Simulation summary

We ran rev-vdW-DF2 on (CH3)3CNH2 adsorbed on Ru(0001) with a precoverage of 5.9 CH3 nm⁻² (A = 1.02 nm²) and found that its shortest interfacial N–Ru bond, adsorbate N to surface Ru is 2.31 Å, its maximum C–C bond distance in the adsorbate is 1.54 Å and its C–N bond length in the adsorbate is 1.51 Å.